With harmonic transition-state theory on r2SCAN+rVV10//rev-vdW-DF2, we obtain for the dissociation step MoO(HCl)NCl₃(ad) → MoONCl₃(ad) + HCl(ad) on β-Mo₂N(001) with mixed Mo/N termination (remark: the same calculation in rev-vdW-DF2 missed its lab check on barriers; only an estimate, as no saddle converged) a log10 kf(200 °C) in s⁻¹ of 9.6, a log10 kf(300 °C) in s⁻¹ of 10.1 and a log10 kf(400 °C) in s⁻¹ of 10.5.